With HSE06, we obtain for TiVO4 [C2/m] a net magnetic moment of 0.2 μB/atom.